We ran r²SCAN on Ir$_3$Ru$_2$ [C2/c] and found that its bulk modulus is 365 GPa. When Pd$_9$SbTi$_2$ [P4/mmm] is calculated with r²SCAN, the bulk modulus is 182 GPa. When Al$_3$Ca$_3$N$_5$ [P-1] is calculated with r²SCAN, the bulk modulus is 123 GPa. When ordered Hf$_{0.75}$Zr$_{2.25}$O [R32] is calculated with r²SCAN, the bulk modulus is 145 GPa. We ran r2SCAN+rVV10 on high-temperature BaGeO$_3$ and found that its bulk modulus is 59 GPa. We ran r2SCAN+rVV10 on B$_6$Ba$_2$MgO$_{12}$ [R-3] and found that its bulk modulus is 74 GPa. We ran r²SCAN on Fe$_6$Ga$_6$Ti [Immm] and found that its bulk modulus is 128 GPa. We ran r²SCAN on Mg2SnO4 [P4122] and found that its bulk modulus is 147 GPa.